DFT results

Task: estimate the r2SCAN result for a Ga atom (bonded to 4 O; 3.38 Å from the defect) at interstitial H (charge +1; as a hydroxyl; nearest metals Ga at 2.3 Å, Zn at 2.4 Å, Zn at 2.6 Å, In at 2.8 Å and In at 2.8 Å) in amorphous InGaZnO4 (a-InGaZnO4) (remark: not checked against measurements; a learned potential made the glass; includes a lasting rearrangement of the glass; without the cell's charged background, about 0.2 eV higher per unit of positive charge; with the core hole its sign may differ).
Answer: initial-state Ga 1s binding energy relative to the average for gallium in the defect-free film 0.25 eV and change in the atom's initial-state Ga 1s binding energy on introducing the defect -0.07 eV